Task: estimate the PBEsol result for Heusler FeRu₂Si.
Answer: calculated band gap 0.0 eV